Q: What does r2SCAN+rVV10 give for Mg-doped polar orthorhombic HfO$_{2}$ (Pca2₁) with Mg on 6.25% of cation sites and charge-compensating vacancies on 3.12% of O sites (stress-free, one quasi-random Hf30Mg2O62 cell)?
A: The volumetric mass density is 10.036 g/cm³ and the effective polar optical phonon frequency is 306 1/cm.

Task: estimate the rev-vdW-DF2 result for solid Ga2(dmap)2(Me)4 (molecular crystal, space group P21/c, 4 formula units per primitive cell, hypothetical packing copied from the In analogue, an ordered model of a disordered crystal).
Answer: mass per unit volume 1.382 g/cm³ and lattice parameter along the unique axis 7.791 Å

Task: estimate the r2SCAN+rVV10 result for Hf$_{0.5}$Zr$_{0.5}$O$_{2}$, polar orthorhombic Pca21 structure, O sublattice 1.56% vacant with no charge compensation ((001) film at +2% biaxial strain, one quasi-random Hf16Zr16O63 cell).
Answer: volumetric mass density 8.038 g/cm³ and effective polar optical phonon frequency 290 1/cm

Q: What does rev-vdW-DF2 give for solid Nb(NEt2)5 (molecular crystal, space group P1, 3 formula units per primitive cell)?
A: The mass per unit volume is 1.227 g/cm³.

Task: estimate the r2SCAN+rVV10 result for (Mg, Ti)-codoped w-GaN with Mg on 8.33% and Ti on 8.33% of cation sites ((0001) film at +2% biaxial strain, one quasi-random Ga40Mg4Ti4N48 cell).
Answer: volumetric mass density 5.491 g/cm³, effective polar phonon frequency perpendicular to c 518 1/cm and effective IR-active phonon frequency for E ∥ c 488 1/cm

Q: What does r2SCAN+rVV10 give for w-AlN:B with B at 25% of cation sites, filling adjacent (0001) cation layers successively (stress-free, Al36B12N48 cell)?
A: The volumetric mass density is 3.140 g/cm³, the effective polar phonon frequency perpendicular to c is 709 1/cm and the effective IR-active phonon frequency for E ∥ c is 674 1/cm.

Task: estimate the r2SCAN+rVV10 result for monoclinic P21/c Hf$_{0.5}$Zr$_{0.5}$O$_{2}$ with 6.25% cation-site Ba doping and 3.12% of O sites vacant for charge compensation (clamped to the polar phase's (001) plane at +2% biaxial strain, in its own lowest orientation, one quasi-random Hf15Zr15Ba2O62 cell).
Answer: volumetric mass density 7.818 g/cm³ and effective polar optical phonon frequency 336 1/cm

Task: estimate the r2SCAN+rVV10 result for tetragonal (P42/nmc) HfO2 with Y on 6.25% of the cation sites and compensating vacancies on 1.56% of the O sites (clamped to the polar phase's (111) plane at +3% biaxial strain, in its own lowest orientation, one quasi-random Hf30Y2O63 cell) (remark: the tetragonal cell is distorted, and is tetragonal only on average).
Answer: volumetric mass density 9.949 g/cm³ and effective polar optical phonon frequency 252 1/cm

Q: What does r2SCAN+rVV10 give for Dy-doped wurtzite AlN with Dy on 16.7% of cation sites (stress-free, one quasi-random Al40Dy8N48 cell)?
A: The volumetric mass density is 4.617 g/cm³, the effective polar phonon frequency perpendicular to c is 601 1/cm and the effective IR-active phonon frequency for E ∥ c is 525 1/cm.

Q: What does r2SCAN+rVV10 give for Hf$_{0.5}$Zr$_{0.5}$O$_{2}$ in the tetragonal P42/nmc structure with Mg replacing 3.12% of the cations, charge-balanced by vacancies on 1.56% of the O sites (clamped to the polar phase's (111) plane at 0% biaxial strain, in its own lowest orientation, one quasi-random Zr16Hf15MgO63 cell)?
A: The volumetric mass density is 8.079 g/cm³ and the effective polar optical phonon frequency is 184 1/cm.

Q: What does rev-vdW-DF2 give for solid Zr(C17H33N2Si2)(Me) (C17H33N2Si2 has SMILES CC(C)(C)[N-][Si](C)(C)c1cc[c-]([Si](C)(C)[N-]C(C)(C)C)c1) (molecular crystal, space group P21/c, 4 formula units per primitive cell)?
A: The mass per unit volume is 1.295 g/cm³ and the lattice parameter along the unique axis is 13.851 Å.

Task: estimate the PBEsol result for a random distribution of Si on the Ta sublattice of tantalum metal (Im$\bar{3}$m, No. 229) (3.0 per 100 lattice sites).
Answer: crystallographic density D$_{x}$ 16.8 g/cm³ and relative volume difference from the pristine crystal with the same number of sites (uncertain by 0.5 percentage points or more) -0.7 %

Q: What does r2SCAN+rVV10 give for wurtzite AlN with B on 16.7% of the cation sites ((0001) film at 0% biaxial strain, one quasi-random Al40B8N48 cell)?
A: The volumetric mass density is 3.329 g/cm³, the effective polar phonon frequency perpendicular to c is 660 1/cm and the effective IR-active phonon frequency for E ∥ c is 616 1/cm.

Q: What does r2SCAN+rVV10 give for aluminum–cerium co-doped tetragonal HfO$_{2}$ (P42/nmc), on 12.5% and 6.25% of cation sites respectively, with 3.12% of O sites vacant as compensation (stress-free, one quasi-random Hf26Al4Ce2O62 cell) (remark: the tetragonal cell is distorted, and is tetragonal only on average)?
A: The volumetric mass density is 9.418 g/cm³ and the effective polar optical phonon frequency is 261 1/cm.

Task: estimate the r2SCAN+rVV10 result for monoclinic (P21/c) ZrO$_{2}$ where La and Al occupy 3.12% and 3.12% of the cation sites and compensating vacancies occupy 1.56% of the O sites (stress-free, one quasi-random Zr30LaAlO63 cell).
Answer: volumetric mass density 5.772 g/cm³ and effective polar optical phonon frequency 337 1/cm

Q: What does r2SCAN+rVV10 give for (B, Gd)-codoped w-AlN with B on 16.7% and Gd on 16.7% of cation sites (stress-free, one quasi-random Al32B8Gd8N48 cell)?
A: The volumetric mass density is 4.519 g/cm³, the effective polar phonon frequency perpendicular to c is 546 1/cm and the effective IR-active phonon frequency for E ∥ c is 497 1/cm.

Task: estimate the rev-vdW-DF2 result for solid Cu2(C10H22N3)2 (C10H22N3 has SMILES CC(C)N=C([N-]C(C)C)NC(C)C) (molecular crystal, space group C2/c, 2 formula units per primitive cell).
Answer: mass per unit volume 1.320 g/cm³ and lattice parameter along the unique axis 5.857 Å

Q: What does r2SCAN+rVV10 give for ZrO$_{2}$ in the polar orthorhombic Pca2_1 structure with Al replacing 12.5% and Ti replacing 6.25% of the cations, charge-balanced by vacancies on 3.12% of the O sites (stress-free, one quasi-random Zr26Al4Ti2O62 cell)?
A: The volumetric mass density is 5.564 g/cm³ and the effective polar optical phonon frequency is 304 1/cm.

Task: estimate the r2SCAN+rVV10 result for Hf$_{0.5}$Zr$_{0.5}$O$_{2}$ in the tetragonal P42/nmc structure with Er replacing 6.25% of the cations, charge-balanced by vacancies on 1.56% of the O sites (clamped to the polar phase's (001) plane at +2% biaxial strain, in its own lowest orientation, one quasi-random Hf15Zr15Er2O63 cell) (remark: the tetragonal cell is distorted, and is tetragonal only on average).
Answer: volumetric mass density 7.945 g/cm³ and effective polar optical phonon frequency 343 1/cm

Q: What does r2SCAN+rVV10 give for monoclinic (P21/c) ZrO2 with Ga on 6.25% of the cation sites and compensating vacancies on 1.56% of the O sites (clamped to the polar phase's (001) plane at +3% biaxial strain, in its own lowest orientation, one quasi-random Zr30Ga2O63 cell)?
A: The volumetric mass density is 5.677 g/cm³ and the effective polar optical phonon frequency is 339 1/cm.

Q: What does r2SCAN+rVV10 give for Be-doped wurtzite Zn$_{0.67}$Mg$_{0.33}$O with Be on 8.33% of cation sites (stress-free, one quasi-random Zn28Mg16Be4O48 cell)?
A: The volumetric mass density is 4.657 g/cm³, the effective polar phonon frequency perpendicular to c is 450 1/cm and the effective IR-active phonon frequency for E ∥ c is 422 1/cm.

Q: What does rev-vdW-DF2 give for solid Al(C11H13N2O)(Me)2 (C11H13N2O has SMILES CC([O-])=CC(C)=NCc1ccccn1) (molecular crystal, space group Pnma, 4 formula units per primitive cell)?
A: The mass per unit volume is 1.234 g/cm³, the minimum lattice parameter, min(a, b, c) is 7.283 Å, the second-longest unit-cell edge is 7.610 Å and the maximum lattice parameter, max(a, b, c) is 23.927 Å.

Q: What does r2SCAN+rVV10 give for tetragonal (P42/nmc) ZrO2 with Y on 12.5% of the cation sites and compensating vacancies on 3.12% of the O sites, with the dopants filling adjacent cation planes in turn, normal to the polar phase's a axis (stress-free, Zr28Y4O62 cell) (remark: the tetragonal cell is distorted, and is tetragonal only on average)?
A: The volumetric mass density is 5.957 g/cm³ and the effective polar optical phonon frequency is 229 1/cm.

Task: estimate the r2SCAN+rVV10 result for Lu-doped polar orthorhombic Hf$_{0.5}$Zr$_{0.5}$O$_{2}$ (Pca2₁) with Lu on 6.25% of cation sites and charge-compensating vacancies on 1.56% of O sites ((001) film at +2% biaxial strain, one quasi-random Hf15Zr15Lu2O63 cell).
Answer: volumetric mass density 8.080 g/cm³ and effective polar optical phonon frequency 284 1/cm